Simulation summary

monoclinic HfO2 in P21/c, Sn on Hf's site next to W on Hf's site, charge -1, spin 1/2, about C1 symmetry, nucleus: Hf with 7 O at 2.05 to 2.24 Å, 3.4 Å from the atom with the most spin by DD-PBE0 on HSE06 geometries (remark: this charge is never the stable one; may be spin-contaminated) → atomic spin population (Voronoi partitioning) 0.004 electrons
4H-CSi, S atom occupying a C lattice site next to a Si vacancy, 4H polytype, charge +1, spin 3/2, on the hexagonal site of Si and the quasi-cubic site of C, about Cs symmetry, nucleus: Si with 4 C at 1.84 to 1.89 Å, 1.84 Å from the atom with the most spin, mean of 4 alike by DD-PBE0 on HSE06 geometries (remark: a state with opposed spins is lower; the ground state is unsure) → atomic spin population (Voronoi partitioning) 0.011 electrons
zinc-blende GaP, S atom occupying a P lattice site next to a S atom occupying a P lattice site, charge +1, spin 1/2, about C2v symmetry, nucleus: Ga with 2 P at 2.39 to 2.40 Å and 2 S at 2.53 Å, with the most spin by r2SCAN on HSE06 geometries (remark: this charge is never the stable one) → atomic spin population (Voronoi partitioning) 0.305 electrons
monoclinic O<sub>2</sub>Zr in No. 14, Ti atom occupying a Zr lattice site next to an O vacancy, charge +1, spin 1/2, on the O site with 3 Zr at a mean 2.09 Å, about C1 symmetry, nucleus: Zr with 7 O at 2.07 to 2.31 Å, 3.34 Å from the atom with the most spin by r2SCAN on HSE06 geometries → atomic spin population (Voronoi partitioning) 0.005 electrons
α-Ge, interstitial Mn atom, at the measured lattice, charge +1, spin 2, about C3v symmetry, nucleus: Ge with 4 Ge at 2.45 Å, 4.91 Å from the atom with the most spin by r2SCAN on HSE06 geometries → atomic spin population (Voronoi partitioning) 0.003 electrons
zinc-blende InP in No. 216, O atom occupying a P lattice site next to an O atom occupying a P lattice site, charge +1, spin 1/2, about Cs symmetry, nucleus: P with 4 In at 2.56 Å, 6.53 Å from the atom with the most spin, mean of 2 alike by HSE06 (remark: this charge is never the stable one) → atomic spin population (Voronoi partitioning) 0.011 electrons, s contribution to the site's PAW-sphere spin magnetisation 0.001 electrons, spin-up minus spin-down p occupation in the atom's PAW sphere 0.006 electrons
beta-Ga2O3 in C2/m, Sr on Ga's site, charge 0, spin 1/2, on the Ga site with 6 O at a mean 2.00 Å, about C1 symmetry, nucleus: Ga with 6 O at 1.93 to 2.09 Å, 2.09 Å from the atom with the most spin by HSE06 (remark: a lower, rearranged state exists) → atomic spin population (Voronoi partitioning) -0.003 electrons, s contribution to the site's PAW-sphere spin magnetisation -0.002 electrons, spin-up minus spin-down p occupation in the atom's PAW sphere -0.003 electrons, d-orbital spin population in the atom's PAW sphere 0.001 electrons
Si-I, substitutional Au next to an interstitial Fe atom, charge +1, spin 1, about Cs symmetry, nucleus: Si with 3 Si at 2.34 to 2.35 Å, 1 Au at 2.48 Å and 1 Fe at 2.85 Å, 2.85 Å from the atom with the most spin by HSE06 (remark: may be spin-contaminated) → atomic spin population (Voronoi partitioning) -0.225 electrons, s contribution to the site's PAW-sphere spin magnetisation -0.009 electrons, spin-up minus spin-down p occupation in the atom's PAW sphere -0.091 electrons
N<sub>2</sub>OSi<sub>2</sub> in No. 36, P atom occupying a Si lattice site next to a P atom occupying a Si lattice site, charge -1, spin 1/2, about C1 symmetry, nucleus: Si with 1 O at 1.62 Å and 3 N at 1.71 to 1.74 Å, 2.63 Å from the atom with the most spin by r2SCAN on HSE06 geometries (remark: this charge is never the stable one) → atomic spin population (Voronoi partitioning) 0.017 electrons
hexagonal La<sub>2</sub>O<sub>3</sub>, Y atom occupying a La lattice site, charge -1, spin 1/2, about Cs symmetry, nucleus: La with 7 O at 2.30 to 2.76 Å, 6.74 Å from the atom with the most spin by PBEsol on HSE06 geometries (remark: the defect's images may have set the spin's place) → atomic spin population (Voronoi partitioning) 0.009 electrons
rutile O<sub>2</sub>Sn in No. 136, vanadium atom occupying a Sn lattice site, charge 0, spin 1/2, about D2h symmetry, nucleus: V with 6 O at 1.95 to 1.97 Å, part of the defect and with the most spin by PBEsol on HSE06 geometries → atomic spin population (Voronoi partitioning) 0.844 electrons
cubic diamond (C), Si–vacancy pair, charge 0, spin 1, about D3d symmetry, nucleus: C with 4 C at 1.52 to 1.55 Å, 1.52 Å from the atom with the most spin, mean of 12 alike by r2SCAN on HSE06 geometries → atomic spin population (Voronoi partitioning) 0.010 electrons
HfSiO4 in I41/amd, La on Hf's site, charge +1, spin 1, about C1 symmetry, nucleus: La with 8 O at 2.31 to 2.46 Å, part of the defect, 4.84 Å from the atom with the most spin by r2SCAN on HSE06 geometries (remark: the defect's images may have set the spin's place) → atomic spin population (Voronoi partitioning) 0.011 electrons
zinc-blende Si<sub>0.5</sub>Ge<sub>0.5</sub> in No. 216, Pd atom occupying a Si lattice site, an ordered alloy, charge -1, spin 1/2, about C1 symmetry, nucleus: Ge with 4 Si at 2.40 Å, 5.96 Å from the atom with the most spin by HSE06 (remark: not the lowest state that a search found; the ground state is unsure; sensitive to the k-mesh) → atomic spin population (Voronoi partitioning) 0.028 electrons, s contribution to the site's PAW-sphere spin magnetisation 0.004 electrons, spin-up minus spin-down p occupation in the atom's PAW sphere 0.013 electrons, d-orbital spin population in the atom's PAW sphere 0.001 electrons
α-quartz SiO2 in P3221, Tc on Si's site, charge -1, spin 2, about C2 symmetry, nucleus: Si with 4 O at 1.57 to 1.63 Å, 3.29 Å from the atom with the most spin, mean of 2 alike by r2SCAN on HSE06 geometries → atomic spin population (Voronoi partitioning) 0.015 electrons
α-Al<sub>2</sub>O<sub>3</sub> in No. 167, Si atom occupying an Al lattice site next to a Si atom occupying an Al lattice site, charge -1, spin 1/2, about C3 symmetry, nucleus: Si with 3 O at 1.79 Å and 1 Si at 2.15 Å, part of the defect and with the most spin by HSE06 (remark: this charge is never the stable one) → atomic spin population (Voronoi partitioning) 0.507 electrons, s contribution to the site's PAW-sphere spin magnetisation 0.141 electrons, spin-up minus spin-down p occupation in the atom's PAW sphere 0.156 electrons, d-orbital spin population in the atom's PAW sphere 0.019 electrons
ordered Hf<sub>0.5</sub>Zr<sub>0.5</sub>O<sub>2</sub> in No. 7, Si atom occupying a Hf lattice site next to an O vacancy, polar orthorhombic phase, Hf and Zr in alternate (001) planes, charge +1, spin 1/2, on the O site with 2 Hf and 2 Zr at a mean 2.19 Å, about C1 symmetry, nucleus: Hf with 7 O at 2.07 to 2.26 Å, 3.77 Å from the atom with the most spin by HSE06 (remark: this charge is never the stable one) → atomic spin population (Voronoi partitioning) 0.004 electrons, d-orbital spin population in the atom's PAW sphere 0.004 electrons
rutile GeO2 in P42/mnm, Tc on Ge's site, charge +2, spin 1/2, about D2h symmetry, nucleus: Tc with 6 O at 1.88 Å, part of the defect and with the most spin by r2SCAN on HSE06 geometries → atomic spin population (Voronoi partitioning) 0.825 electrons